First-principles data

methyl-functionalized amorphous SiO<sub>2</sub> (model of SiOCH) with 2.8 Si-CH<sub>3</sub>/nm² and 1.4 OH/nm², reaction [C4H9O3P]H* + RuO4 → [C4H9O3P]ORuO2(OH)* at a full inhibitor layer of butylphosphonic acid (bound by BuPO3H2 + OH* → PC4H10O3* + H2O; 0.7 per nm²), slab cell with a surface area of 1.45 nm²; r2SCAN+rVV10 (remark: not checked against measurements; one patch of a glass that a learned potential made; the slab may have a lower form); transition-state energy relative to the separated reactants: 0.62 eV; barrier height measured from the adsorbed state: 1.05 eV; adsorbed-product state energy with respect to the isolated reactants: -1.52 eV
monoclinic ordered Hf<sub>0.5</sub>Zr<sub>0.5</sub>O<sub>2</sub> in Pc, #7, C<sub>O</sub>-N<sub>O</sub> pair, polar orthorhombic phase, Hf and Zr in alternate (001) planes, charge +1, at a 4-fold site of O, C1 symmetry, local vibrational mode: the only one, mainly a stretch of N-C; r²SCAN (remark: its lab check passed, but had no case like this); change in harmonic vibrational frequency on ¹⁵N labelling of the ¹⁴N atom of the defect: -21.2 cm⁻¹; ¹²C→¹³C isotope shift of the harmonic frequency for the defect's C atom: -29.0 cm⁻¹
amorphous InGaZnO4 of low density (5.24 g/cm³), O atom (bonded to 2 In and 1 Ga at 1.83 to 2.18 Å), defect-free, quenched sample 4; HSE06 on r2SCAN geometries (remark: such values missed their lab check; a learned potential made the glass); oxygen-17 quadrupolar coupling C_Q: 5.50 MHz
an O vacancy with added H near the interface of SiO2 on the polar faces of 4H-SiC, 0.9 Å into the amorphous SiO2 from interface 1, the Si face, (0001), of 4H-SiC against SiO2; HSE (remark: one site in one model); net spin moment, q = +1: 0.00 Bohr magnetons; d<sub>min</sub> of the H atom (bond to Si, q = +1): 1.582 Å; IAO charge of the H atom, charge state +1: -0.23 e
gas-phase dissociation Si(NHtBu)2 → Si(NHtBu) + NHtBu; B2GP-PLYP-D3(BJ)//ωB97X-D3(BJ) (remark: not checked against measurements); BDE at 0 K: 3.95 eV
beta-silicon nitride, P<sub>Si</sub>-H<sub>i</sub> pair, charge +1, spin 1/2, about C1 symmetry, nucleus: Si with 4 N at 1.73 to 1.74 Å, 2.66 Å from the atom with the most spin; HSE (remark: this charge is never the stable one; the isotropic part lacks core polarization); ²⁹Si HFC A<sub>xx</sub> (principal value of smallest magnitude): -2.15 MHz; median-magnitude eigenvalue of A(²⁹Si): -2.31 MHz; ²⁹Si principal hyperfine coupling constant of largest magnitude: -3.73 MHz
Co_Pt in free-standing monolayer 1T-PtSe<sub>2</sub>; HSE (remark: a hybrid suits the metal reservoir poorly; not checked against measurements); formation energy when neutral (from hcp Co and fcc Pt): 1.07 eV
splitting of Mo(CH<sub>2</sub>CHCHCH<sub>2</sub>)<sub>2</sub>(CH<sub>2</sub>CHCCH<sub>2</sub>)* into co-products Mo(CH<sub>2</sub>CHCHCH<sub>2</sub>)<sub>2</sub>* and CH<sub>2</sub>CHCCH<sub>2</sub>* on the (110) face of molybdenum; harmonic transition-state theory on RPBE//rev-vdW-DF2 (remark: only an estimate, as no saddle converged; further bonds break past the saddle); log10(k<sub>f</sub>/s⁻¹) at 200 °C: 8.2; log10(k<sub>f</sub>/s⁻¹) at 300 °C: 8.9; log10(k<sub>f</sub>/s⁻¹) at 400 °C: 9.4; 300 °C reverse rate constant per site at unit coverages, log10(k/s⁻¹): -0.1
clean amorphous HfO<sub>2</sub> surface, reaction Hf* + 4 Hacac(g) → Hf vacancy holding 4 H + Hf(acac)4(g) at a top Hf atom (originally bonded to 5 O), A = 1.19 nm² per surface cell; ωB97M-V//r2SCAN+rVV10 (remark: r2SCAN+rVV10 missed its lab check on which materials etch; one patch of a glass that a learned potential made); overall ΔE per removed atom: -4.16 eV
the gas-phase dissociation SiH2Et⁻ → SiH2 + C2H5⁻; ωB97M-V//ωB97X-D3(BJ) (remark: not checked against measurements); dissociation energy at 0 K: 3.99 eV
uncovered (111) face of iridium, Mo atom (bonded to 6 F, and to Ir of the surface) of intact adsorbed MoF6, surface concentration Γ = 0.98 nm⁻²; RPBE ΔSCF on r2SCAN+rVV10 geometries (remark: its lab check passed, but had no case like this; partly dissociated, with a bond stretched by over 18%; its calibration, in a metal, may not carry over; less sure for a transition metal in a compound); Mo 3d5/2 core-level binding energy relative to E<sub>F</sub> (calibrated against one experimental peak): 230.64 eV
clean Si(100)-p(2×2) surface with asymmetric dimers, Si atom (bonded to F and 3 C) of intact adsorbed SiMe3F, surface concentration Γ = 0.85 nm⁻²; r2SCAN on r2SCAN+rVV10 geometries (remark: at best metastable, as a reacted form is lower; less sure, as electrons probably drifted into a level that the hole pulls down); Q<sub>Bader</sub> of Si (final state, incl. core-hole charge): 2.08 e; Bader electrons gained by the adsorbate upon core-hole creation (overestimates the charge transfer): 0.16